First-principles data

TPSS run on NaCl-type indium antimonide finished: electronic DOS in a window of about ±0.4 eV centered on the Fermi energy = 0.603 states/eV per atom
DFT (LDA) run on Ag1 Au8 In1 La2 (P-4m2), 1/1 SL finished: electronic DOS in a window of about ±0.4 eV centered on the Fermi energy = 0.450 states/eV per atom
WC run on Co1 Ge4 La2 Pd1 Si2 (P4mm), 2/2 SL finished: electronic DOS in a window of about ±0.4 eV centered on the Fermi energy = 0.350 states/eV per atom
DFT-PBEsol run on Mo1 O4 Sn1 (I41md) finished: electronic DOS in a window of about ±0.4 eV centered on the Fermi energy = 0.286 states/eV per atom, spin polarisation near the Fermi level = 31.02 %, largest single-site spin moment (m_max) = 1.583 Bohr magnetons